At the PBEsol level, BaCu2TiS3Se [P1, No. 1] shows a shear sound speed (polycrystalline) of 2.172 km s⁻¹ and an elastic Debye temperature θD of 255.9 K.

According to PET-MAD-S 1.6 (machine-learned potential), La6SnSiC2 [Fm-3m, No. 225] has a V/N of 27 A^3/atom.

According to HSE06, Ba4Zn2As3P [Cm] has a V/N of 30 A^3/atom.

At the r2SCAN level, Pd8SnGe [C2/m] (remark: without LO-TO splitting) shows a highest phonon wavenumber at q = 0 (without LO–TO splitting) of 252 cm-1.

At the PBEsol level, Cr3PdN [Pm-3m, No. 221] shows a V/N of 11 A^3/atom.

At the rVV10 level, ZnGa2GeO6 [P-3m1, No. 164] shows a second-order elastic constant C44 of 27.06 GPa and a Hill-averaged Poisson ratio of 0.284.

According to MACE-MPA-0 (machine-learned potential), Lu4Ir2AgAuC2 [I4/mmm] has a V/N of 18 A^3/atom.

According to MACE-MPA-0 (machine-learned potential), CoIn [Pm-3m, No. 221] has a V/N of 15 A^3/atom.